Q: What does r²SCAN+rVV10 give for Sb substituting for Ti (site 3 of 3) in PbTi3O7 (P21/m) (1 in 12)?
A: The calculated widest gap near the Fermi level is 2.281 eV and the calculated gap between filled and empty levels is 0.115 eV.

Task: estimate the HSE06 result for K2HgCl4 (C2/m, no. 12).
Answer: lattice constant a 14.49 Å, lattice constant b 4.259 Å, lattice constant c 7.975 Å, density 3.301 g/cm³, mean distance to the nearest neighbour 2.769 Å and β of the conventional cell 120.7 °